Simulation summary

| Formula | Symmetry | Functional | VB1–VB2 splitting [eV] |
|---|---|---|---|
| orthorhombic NbIBrCl2 | Immm, no. 71 | r²SCAN+rVV10 | 0.60 |
| magnesium mercury oxide (MgHgO$_{2}$) | R$\bar{3}$m, rhombohedral | DFT (r2SCAN) | 0.00 |
| BiBO3 | R3m | DFT (r2SCAN) | 1.09 |
| NaAg$_{2}$AsS$_{4}$ | I$\bar{4}$2m, tetragonal | DFT (r2SCAN) | 0.22 |
| cesium calcium tin sulfide (Cs$_{2}$CaSn$_{2}$S$_{4}$) | C2/m, monoclinic | r²SCAN+rVV10 | 1.12 |
| calcium gallium selenide (CaGa$_{2}$Se$_{4}$) | Cccm, orthorhombic | r²SCAN+rVV10 | 0.00 |
| mercury platinum oxide (Hg$_{2}$Pt$_{3}$O$_{8}$) | R$\bar{3}$m, rhombohedral | DFT (r2SCAN) | 0.00 |
| sodium lithium barium hydride (NaLiBa$_{2}$H$_{6}$) | Fm$\bar{3}$m, cubic | DFT (r2SCAN) | 1.12 |
| Mg$_{4}$Se$_{3}$S | Pmn2$_{1}$, orthorhombic | r²SCAN+rVV10 | 0.00 |
| strontium gold oxide (SrAuO$_{2}$) | C2/m, monoclinic | DFT (r2SCAN) | 0.42 |
| copper fluoride (CuF) | I4$_{1}$/amd, tetragonal | DFT (r2SCAN) | 0.12 |
| CsAs$_{4}$O$_{6}$I | P6/mmm, hexagonal | r²SCAN+rVV10 | 1.09 |
| KSn2(PO4)3 | R-3 | DFT (r2SCAN) | 0.00 |
| C$_{8}$H$_{14}$N$_{2}$O$_{7}$S$_{2}$ | P2/c, monoclinic | r²SCAN+rVV10 | 0.00 |
| copper rhodium tin sulfide (CuRhSnS$_{4}$) | Imma, orthorhombic | DFT (r2SCAN) | 0.08 |
| KBiPo2 | R-3m | r²SCAN+rVV10 | 0.00 |